DFT results

| Formula | Symmetry | System | Functional | Result |
|---|---|---|---|---|
| TiPdNiAl | P-6m2 | - | LAK | electronic DOS in a window of about ±0.2 eV centered on the Fermi energy 0.650 states/eV per atom |
| AuNiS2 | C2/c | - | PBEsol | theoretical density 8.018 g cm⁻³; mean nearest-neighbour distance 2.242 angstrom; unit-cell edge length a 14.21 angstrom; lattice constant b 3.393 angstrom; unit-cell edge length c 5.781 angstrom; angle β between the conventional lattice vectors a and c 108.0 deg |
| TaNbWMo | F-43m | - | r²SCAN | electronic DOS in a window of about ±0.4 eV centered on the Fermi energy 0.716 states/eV per atom |
| ScFeAl2 | Cmcm | alternating spin-up and spin-down (100) planes | r²SCAN | net magnetic moment μ 0.00 μ_B/atom |